Relaxed structures from a DFT study of interstitial Ca at the perfect 60° dislocation in Si (Fd-3m)

They can include metastable forms and reference structures, such as a clean host or a free molecule. Learned potentials proposed many of the starting structures, and made any amorphous part.

The defect in the dipole's cell (CaSi576), relaxed in r2SCAN:
577
Lattice="18.2425 -18.9558 -1.0481 21.6862 18.9558 0.6063 0 0 15.3992" pbc="T T T"
Si 23.795 -0.409 -0.162
Si 17.622 -2.761 -0.058
Si 25.911 0.48 -0.094
Si 19.838 -16.195 0.006
Si 22.116 -15.393 0.02
Si 15.472 -3.598 0.008
Si 22.1 -3.561 -0.027
Si 24.31 -2.741 0.002
Si 15.508 -15.43 0.06
Si 15.655 -13.081 0.131
Si 22.283 -13.028 0.071
Si 24.552 -12.269 0.113
Si 17.858 -12.244 0.086
Si 17.896 -9.887 0.105
Si 24.595 -9.876 0.112
Si 20.106 -9.081 0.083
Si 13.497 -6.833 0.144
Si 20.047 -6.719 0.053
Si 26.84 -6.661 0.132
Si 15.639 -5.95 0.087
Si 22.259 -5.924 0.055
Si 11.289 -3.179 0.142
Si 13.544 -9.152 0.172
Si 26.849 -9.083 0.172
Si 29.088 -5.78 0.199
Si 29.103 -3.326 0.162
Si 11.344 -9.883 0.338
Si 10.883 -0.931 0.329
Si 31.534 -2.646 0.355
Si 32.247 -0.348 0.436
Si 9.121 -6.142 0.479
Si 38.801 -0.427 0.507
Si 34.519 0.397 0.508
Si 6.904 -6.78 0.599
Si 9.132 -3.855 0.586
Si 34.977 2.726 0.723
Si 4.97 -2.739 0.752
Si 30.811 3.837 0.891
Si 33.038 6.765 0.875
Si 5.421 -0.404 0.965
Si 7.697 0.313 1.035
Si 1.141 0.423 0.968
Si 30.821 6.126 0.993
Si 8.398 2.619 1.133
Si 28.595 9.869 1.135
Si 29.06 0.915 1.217
Si 28.652 3.169 1.337
Si 10.837 3.285 1.343
Si 10.84 5.738 1.298
Si 26.44 6.818 1.327
Si 13.085 9.048 1.32
Si 26.395 9.139 1.299
Si 24.287 13.075 1.344
Si 17.673 5.91 1.432
Si 24.292 5.949 1.393
Si 13.091 6.625 1.362
Si 19.884 6.711 1.429
Si 19.829 9.073 1.398
Si 15.336 9.854 1.372
Si 22.039 9.884 1.372
Si 15.383 12.247 1.371
Si 22.081 12.243 1.39
Si 17.651 13.015 1.408
Si 24.435 15.428 1.413
Si 15.62 2.722 1.497
Si 22.305 2.751 1.543
Si 17.828 3.546 1.516
Si 24.45 3.598 1.483
Si 17.821 15.381 1.459
Si 20.098 16.193 1.469
Si 13.971 -0.459 1.675
Si 20.527 -0.414 1.736
Si 16.111 0.386 1.666
Si 27.192 -0.303 1.792
Si 22.7 0.409 1.753
Si 18.775 -15.391 1.941
Si 18.752 -3.568 1.883
Si 14.37 -2.809 1.927
Si 20.936 -2.759 1.876
Si 16.545 -16.239 1.964
Si 18.944 -13.033 2
Si 21.179 -12.23 1.996
Si 21.225 -9.865 2.007
Si 16.8 -9.096 2.036
Si 23.461 -9.078 2.026
Si 16.736 -6.743 2.012
Si 23.419 -6.7 1.991
Si 18.92 -5.927 1.97
Si 25.654 -5.888 2.031
Si 12.356 -3.907 2.047
Si 25.542 -3.505 1.955
Si 27.783 -2.622 2.017
Si 14.593 -12.263 2.064
Si 14.617 -9.926 2.093
Si 27.973 -9.928 2.115
Si 30.228 -6.635 2.144
Si 12.431 -6.189 2.121
Si 32.511 -5.894 2.243
Si 10.239 -9.164 2.301
Si 32.64 -3.511 2.284
Si 34.977 -2.767 2.343
Si 31.209 0.705 2.266
Si 10.225 -6.862 2.364
Si 35.516 -0.443 2.427
Si 37.775 0.384 2.447
Si 5.854 -5.957 2.548
Si 8.111 -2.949 2.546
Si 5.921 -3.629 2.645
Si 33.985 3.609 2.664
Si 10.836 -0.898 2.775
Si 31.779 2.933 2.753
Si 34.073 5.94 2.769
Si 2.182 -0.39 2.894
Si 4.467 0.415 2.934
Si 8.557 -0.666 2.956
Si 4.958 2.748 2.992
Si 29.724 6.828 2.969
Si 29.699 9.132 3.031
Si 7.3 3.467 3.059
Si 7.423 5.857 3.094
Si 27.554 6.059 3.235
Si 9.708 6.594 3.2
Si 11.959 9.892 3.224
Si 25.304 9.94 3.22
Si 12.145 2.621 3.323
Si 14.283 5.871 3.308
Si 16.516 6.688 3.344
Si 23.185 6.739 3.316
Si 16.475 9.067 3.308
Si 23.129 9.093 3.29
Si 18.712 9.858 3.322
Si 18.76 12.225 3.332
Si 25.332 12.268 3.254
Si 20.997 13.034 3.326
Si 25.562 2.804 3.418
Si 14.392 3.489 3.386
Si 21.172 3.563 3.449
Si 27.648 3.734 3.364
Si 21.004 5.921 3.361
Si 21.169 15.393 3.385
Si 23.411 16.23 3.367
Si 12.683 0.302 3.502
Si 18.991 2.749 3.464
Si 17.217 -0.424 3.635
Si 19.38 0.403 3.632
Si 23.922 -0.393 3.692
Si 26.086 0.494 3.704
Si 22.106 -3.555 3.821
Si 17.631 -2.766 3.799
Si 24.321 -2.741 3.847
Si 19.838 -16.19 3.856
Si 15.494 -15.431 3.897
Si 22.113 -15.385 3.869
Si 22.282 -13.022 3.919
Si 17.856 -12.247 3.933
Si 20.106 -9.08 3.93
Si 20.05 -6.717 3.899
Si 15.638 -5.956 3.942
Si 22.263 -5.921 3.901
Si 15.483 -3.602 3.853
Si 11.211 -2.999 3.856
Si 15.649 -13.078 3.969
Si 24.551 -12.263 3.959
Si 17.895 -9.888 3.953
Si 24.596 -9.873 3.959
Si 26.849 -9.081 4.02
Si 13.51 -6.873 4.048
Si 26.84 -6.657 3.975
Si 29.088 -5.773 4.037
Si 29.089 -3.324 3.991
Si 13.548 -9.183 4.051
Si 11.342 -9.906 4.193
Si 31.507 -2.651 4.188
Si 32.095 -0.323 4.2
Si 9.13 -6.095 4.316
Si 34.431 0.403 4.317
Si 6.914 -6.751 4.441
Si 9.124 -3.796 4.411
Si 38.811 -0.432 4.358
Si 4.996 -2.741 4.619
Si 34.955 2.726 4.554
Si 33.029 6.74 4.731
Si 1.128 0.43 4.812
Si 30.822 3.781 4.761
Si 5.522 -0.416 4.857
Si 30.814 6.082 4.854
Si 7.867 0.291 4.974
Si 8.43 2.626 4.993
Si 28.598 9.895 4.978
Si 26.427 6.864 5.127
Si 26.391 9.175 5.123
Si 10.852 3.293 5.201
Si 10.846 5.742 5.152
Si 24.295 5.957 5.234
Si 13.093 6.628 5.213
Si 13.085 9.052 5.169
Si 19.829 9.074 5.249
Si 15.336 9.852 5.225
Si 22.039 9.886 5.223
Si 15.385 12.241 5.223
Si 22.082 12.246 5.243
Si 24.293 13.071 5.205
Si 15.608 2.722 5.345
Si 28.733 2.987 5.308
Si 24.446 3.603 5.324
Si 17.67 5.907 5.283
Si 19.881 6.709 5.282
Si 17.652 13.011 5.259
Si 17.823 15.373 5.308
Si 24.451 15.427 5.277
Si 20.097 16.189 5.319
Si 22.302 2.759 5.386
Si 17.823 3.54 5.367
Si 13.837 -0.504 5.498
Si 16.004 0.375 5.502
Si 20.551 -0.412 5.565
Si 22.715 0.417 5.558
Si 18.757 -3.57 5.737
Si 20.941 -2.758 5.724
Si 27.257 -0.332 5.682
Si 16.535 -16.233 5.806
Si 18.77 -15.392 5.791
Si 18.941 -13.035 5.85
Si 21.177 -12.232 5.847
Si 23.416 -6.704 5.84
Si 18.929 -5.927 5.82
Si 12.284 -3.738 5.81
Si 25.538 -3.515 5.802
Si 14.372 -2.812 5.764
Si 14.611 -12.277 5.919
Si 21.222 -9.866 5.857
Si 16.807 -9.093 5.886
Si 23.46 -9.082 5.875
Si 16.745 -6.74 5.862
Si 12.383 -6.063 5.937
Si 25.65 -5.896 5.879
Si 27.785 -2.651 5.864
Si 14.635 -9.95 5.953
Si 27.973 -9.924 5.964
Si 30.227 -6.627 5.986
Si 10.243 -9.144 6.141
Si 32.51 -5.883 6.088
Si 32.641 -3.496 6.116
Si 10.216 -6.841 6.203
Si 34.978 -2.76 6.185
Si 35.491 -0.432 6.234
Si 31.399 0.651 6.203
Si 37.765 0.39 6.28
Si 5.871 -5.952 6.404
Si 8.173 -2.949 6.421
Si 29.115 0.874 6.357
Si 5.965 -3.62 6.51
Si 34.031 3.617 6.526
Si 31.842 2.933 6.622
Si 34.09 5.945 6.623
Si 2.16 -0.386 6.724
Si 4.426 0.427 6.744
Si 4.956 2.754 6.834
Si 29.717 6.853 6.805
Si 8.758 -0.724 6.915
Si 7.299 3.483 6.9
Si 7.421 5.868 6.939
Si 29.702 9.154 6.87
Si 9.708 6.601 7.048
Si 27.591 3.895 7.122
Si 27.512 6.179 7.051
Si 23.135 9.094 7.141
Si 11.958 9.896 7.073
Si 25.32 9.919 7.08
Si 25.349 12.257 7.111
Si 12.147 2.59 7.182
Si 14.388 3.479 7.239
Si 14.279 5.863 7.159
Si 21.011 5.92 7.21
Si 16.512 6.682 7.195
Si 23.194 6.741 7.164
Si 16.474 9.06 7.157
Si 18.709 9.855 7.173
Si 18.757 12.222 7.182
Si 20.992 13.031 7.177
Si 21.161 15.39 7.234
Si 23.395 16.234 7.21
Si 18.994 2.749 7.312
Si 25.565 2.823 7.25
Si 21.176 3.561 7.298
Si 17.218 -0.419 7.449
Si 12.746 0.275 7.427
Si 23.823 -0.401 7.529
Si 19.395 0.402 7.458
Si 25.954 0.473 7.479
Si 17.622 -2.76 7.641
Si 19.839 -16.194 7.705
Si 22.117 -15.392 7.72
Si 15.472 -3.597 7.707
Si 22.101 -3.558 7.671
Si 24.311 -2.738 7.686
Si 15.516 -15.428 7.76
Si 15.658 -13.078 7.829
Si 22.283 -13.027 7.77
Si 24.552 -12.268 7.812
Si 17.861 -12.243 7.785
Si 17.898 -9.885 7.805
Si 24.596 -9.875 7.81
Si 20.108 -9.079 7.782
Si 13.497 -6.832 7.843
Si 20.049 -6.718 7.752
Si 26.84 -6.659 7.824
Si 15.639 -5.949 7.786
Si 22.261 -5.922 7.751
Si 29.103 -3.323 7.835
Si 11.289 -3.179 7.842
Si 13.545 -9.151 7.871
Si 26.849 -9.082 7.87
Si 29.09 -5.778 7.888
Si 11.344 -9.882 8.037
Si 31.537 -2.649 8.042
Si 10.882 -0.931 8.03
Si 32.283 -0.357 8.094
Si 9.121 -6.141 8.179
Si 38.802 -0.426 8.206
Si 34.545 0.398 8.2
Si 6.904 -6.778 8.3
Si 9.132 -3.855 8.286
Si 34.987 2.731 8.417
Si 4.97 -2.739 8.453
Si 30.818 3.845 8.577
Si 33.04 6.767 8.571
Si 5.42 -0.404 8.666
Si 7.697 0.313 8.735
Si 1.141 0.425 8.669
Si 30.821 6.134 8.69
Si 29.072 0.926 8.795
Si 8.397 2.619 8.832
Si 28.595 9.87 8.835
Si 28.66 3.169 9.03
Si 10.837 3.285 9.042
Si 10.839 5.738 8.997
Si 26.438 6.824 9.025
Si 13.084 9.049 9.014
Si 26.394 9.143 9.001
Si 24.286 13.076 9.045
Si 17.673 5.91 9.132
Si 24.293 5.949 9.089
Si 13.09 6.626 9.061
Si 19.883 6.711 9.128
Si 19.829 9.074 9.097
Si 15.336 9.851 9.073
Si 22.038 9.885 9.072
Si 15.384 12.243 9.067
Si 22.081 12.244 9.091
Si 17.651 13.015 9.11
Si 24.435 15.429 9.114
Si 15.619 2.722 9.197
Si 22.305 2.754 9.24
Si 17.827 3.546 9.215
Si 24.451 3.597 9.169
Si 17.822 15.38 9.157
Si 20.099 16.193 9.172
Si 13.97 -0.46 9.375
Si 20.537 -0.412 9.432
Si 27.163 -0.29 9.427
Si 16.11 0.386 9.365
Si 22.714 0.414 9.44
Si 18.779 -15.387 9.642
Si 18.752 -3.566 9.583
Si 14.37 -2.81 9.627
Si 20.936 -2.758 9.573
Si 16.552 -16.236 9.665
Si 18.947 -13.03 9.7
Si 21.181 -12.228 9.696
Si 21.226 -9.862 9.707
Si 16.803 -9.093 9.735
Si 23.463 -9.077 9.725
Si 16.737 -6.741 9.712
Si 23.419 -6.697 9.689
Si 18.922 -5.925 9.669
Si 25.655 -5.889 9.725
Si 12.356 -3.907 9.746
Si 25.52 -3.504 9.651
Si 27.768 -2.641 9.685
Si 14.599 -12.258 9.763
Si 14.619 -9.922 9.792
Si 27.971 -9.931 9.813
Si 30.232 -6.643 9.828
Si 12.431 -6.19 9.821
Si 32.512 -5.901 9.942
Si 31.299 0.756 9.897
Si 10.239 -9.164 10.001
Si 32.647 -3.519 9.963
Si 34.981 -2.768 10.044
Si 10.225 -6.863 10.064
Si 35.53 -0.447 10.12
Si 5.854 -5.957 10.248
Si 8.111 -2.949 10.246
Si 37.783 0.388 10.15
Si 5.921 -3.629 10.345
Si 34.004 3.622 10.36
Si 10.836 -0.899 10.475
Si 31.792 2.976 10.454
Si 34.078 5.951 10.468
Si 2.181 -0.39 10.595
Si 4.465 0.415 10.634
Si 8.557 -0.666 10.656
Si 4.958 2.749 10.692
Si 29.723 6.828 10.667
Si 29.698 9.133 10.731
Si 7.299 3.467 10.759
Si 7.422 5.856 10.793
Si 27.553 6.059 10.932
Si 9.707 6.592 10.899
Si 11.958 9.884 10.922
Si 25.303 9.941 10.921
Si 12.145 2.62 11.023
Si 14.282 5.87 11.007
Si 16.515 6.686 11.044
Si 23.185 6.737 11.014
Si 16.475 9.065 11.008
Si 23.129 9.091 10.99
Si 18.711 9.857 11.022
Si 18.76 12.224 11.032
Si 25.332 12.269 10.955
Si 20.996 13.033 11.027
Si 25.553 2.813 11.111
Si 14.392 3.488 11.085
Si 21.171 3.563 11.146
Si 27.642 3.731 11.051
Si 21.003 5.921 11.06
Si 21.169 15.393 11.086
Si 23.409 16.231 11.068
Si 12.683 0.301 11.202
Si 18.99 2.748 11.162
Si 17.219 -0.424 11.333
Si 19.383 0.403 11.328
Si 23.914 -0.399 11.39
Si 26.074 0.501 11.401
Si 22.099 -3.555 11.521
Si 17.63 -2.766 11.498
Si 24.315 -2.742 11.548
Si 19.84 -16.19 11.557
Si 15.509 -15.419 11.598
Si 22.113 -15.384 11.569
Si 22.281 -13.022 11.619
Si 17.861 -12.241 11.633
Si 20.108 -9.078 11.63
Si 20.05 -6.715 11.599
Si 15.638 -5.957 11.641
Si 22.263 -5.92 11.601
Si 15.483 -3.602 11.552
Si 11.211 -3 11.556
Ca 29.226 -0.441 11.568
Si 15.654 -13.068 11.669
Si 24.55 -12.265 11.659
Si 17.898 -9.883 11.653
Si 24.592 -9.876 11.659
Si 26.845 -9.091 11.72
Si 13.509 -6.874 11.748
Si 26.823 -6.669 11.676
Si 29.085 -5.839 11.74
Si 29.064 -3.408 11.701
Si 13.547 -9.185 11.751
Si 11.34 -9.908 11.893
Si 31.539 -2.667 11.882
Si 32.175 -0.306 11.897
Si 9.13 -6.096 12.016
Si 34.492 0.431 12.024
Si 6.914 -6.752 12.141
Si 9.124 -3.797 12.11
Si 38.812 -0.433 12.062
Si 4.995 -2.741 12.319
Si 34.969 2.753 12.258
Si 33.028 6.737 12.432
Si 1.127 0.432 12.513
Si 30.81 3.779 12.466
Si 5.521 -0.416 12.556
Si 30.809 6.082 12.554
Si 7.867 0.291 12.673
Si 8.43 2.626 12.693
Si 28.598 9.893 12.679
Si 26.426 6.859 12.825
Si 26.391 9.172 12.822
Si 10.852 3.292 12.901
Si 10.845 5.741 12.852
Si 24.294 5.953 12.934
Si 13.093 6.626 12.912
Si 13.085 9.049 12.868
Si 19.829 9.072 12.949
Si 15.336 9.849 12.925
Si 22.039 9.883 12.923
Si 15.385 12.239 12.923
Si 22.082 12.244 12.943
Si 24.292 13.071 12.906
Si 15.608 2.722 13.044
Si 28.719 2.976 12.999
Si 24.439 3.599 13.026
Si 17.67 5.906 12.983
Si 19.882 6.708 12.982
Si 17.651 13.009 12.96
Si 17.822 15.37 13.009
Si 24.451 15.427 12.977
Si 20.095 16.19 13.02
Si 22.296 2.758 13.084
Si 17.823 3.539 13.066
Si 13.838 -0.505 13.197
Si 16.005 0.375 13.2
Si 20.549 -0.413 13.262
Si 22.712 0.418 13.26
Si 18.756 -3.571 13.437
Si 20.939 -2.759 13.426
Si 16.538 -16.23 13.509
Si 18.772 -15.39 13.491
Si 21.178 -12.231 13.547
Si 23.413 -6.704 13.542
Si 18.929 -5.928 13.52
Si 12.283 -3.739 13.509
Si 25.521 -3.517 13.503
Si 14.371 -2.813 13.464
Si 27.148 -0.325 13.5
Si 18.943 -13.033 13.55
Si 14.607 -12.281 13.62
Si 21.223 -9.865 13.557
Si 16.805 -9.095 13.586
Si 23.46 -9.083 13.576
Si 16.744 -6.741 13.562
Si 12.383 -6.065 13.637
Si 25.65 -5.899 13.586
Si 27.775 -2.663 13.597
Si 14.632 -9.953 13.653
Si 27.972 -9.928 13.666
Si 30.231 -6.638 13.705
Si 10.241 -9.147 13.841
Si 32.509 -5.884 13.786
Si 32.643 -3.494 13.836
Si 10.216 -6.843 13.903
Si 34.979 -2.759 13.884
Si 31.368 0.634 13.917
Si 35.493 -0.434 13.955
Si 37.766 0.395 13.981
Si 5.871 -5.953 14.104
Si 8.173 -2.949 14.12
Si 5.965 -3.621 14.209
Si 29.063 0.906 14.189
Si 34.018 3.609 14.231
Si 31.821 2.926 14.326
Si 34.083 5.94 14.326
Si 2.161 -0.387 14.423
Si 4.426 0.427 14.443
Si 4.957 2.754 14.534
Si 29.715 6.846 14.509
Si 8.759 -0.724 14.614
Si 7.299 3.482 14.6
Si 7.421 5.867 14.639
Si 29.701 9.149 14.57
Si 27.51 6.168 14.748
Si 9.707 6.599 14.748
Si 27.579 3.882 14.827
Si 23.135 9.091 14.84
Si 11.958 9.886 14.776
Si 25.32 9.917 14.78
Si 25.35 12.256 14.81
Si 12.148 2.589 14.881
Si 14.389 3.478 14.939
Si 14.279 5.862 14.859
Si 21.011 5.919 14.911
Si 16.512 6.681 14.895
Si 23.194 6.738 14.865
Si 16.474 9.06 14.858
Si 18.709 9.854 14.873
Si 18.757 12.22 14.882
Si 20.991 13.03 14.875
Si 21.161 15.389 14.932
Si 23.394 16.234 14.909
Si 18.993 2.748 15.012
Si 25.549 2.82 14.958
Si 21.176 3.559 15.001
Si 17.217 -0.419 15.148
Si 12.747 0.275 15.126
Si 19.394 0.401 15.158
